With HSE, we obtain for rhombohedral Li4CaP2 [R-3m] a calculated smallest valence-to-conduction band separation at the same k-point of 2.79 eV and a calculated band gap with SOC of 1.72 eV.

With r²SCAN, we obtain for tetragonal MnPd12Bi3 [P4/mmm] an absolute value of the spin moment μS at the Mn site (SOC included) of 4.27 μ_B.

With r²SCAN, we obtain for Cu5FeS4 [Pm] a copper 3d occupation number per atom of 9.7, a Cu 3d-band center vs. EF (occupied states) of -2.76 eV, an iron 3d occupation number per atom of 6.3, a Fe 3d-band center vs. EF (occupied states) of -4.37 eV, a sulfur 3p occupation number per atom of 5.0 and a S 3p-band center vs. EF (occupied states) of -5.00 eV.

Calculations on CaCu5-type YCu5 [P6/mmm] with r²SCAN yield an ε2^inter(3 eV) of 8.5 and an ε2^inter(5 eV) of 5.9.

Calculations on CeMgPd [P-62m] with r²SCAN yield an unscreened plasma frequency of 2.80 eV, a root mean square (RMS) electron velocity on the Fermi surface of 2.73 ×10⁵ m/s, an interconnect figure of merit ρλ of 18.9 ×10⁻¹⁶ Ω m², a lowest plasma frequency ωp of 2.55 eV, a largest principal value of ωp of 3.24 eV and a ρλ product along the best axis of 13.4 ×10⁻¹⁶ Ω m².

Calculations on Ca3Pt2Si4 [C2/m] with r²SCAN yield an average Bader volume per Ca atom of 13.8 Å^3, an average Bader volume per Pt atom of 29.4 Å^3 and an average Bader volume per Si atom of 20.5 Å^3.

Calculations on tetragonal Th2SbON [I-4m2] with r2SCAN shifted to the HSE06 gap yield a refractive index for 589 nm light polarised normal to the c axis of 3.05 and an index of refraction along c at a wavelength of 589 nm of 3.82.

Calculations on Gd2Mn3Cu9P7 [P-6] with r²SCAN yield a first-neighbor distance r(Cu–P) of 2.34 Å, a first-neighbor distance r(Mn–P) of 2.48 Å and a first-neighbor distance r(Gd–P) of 2.90 Å.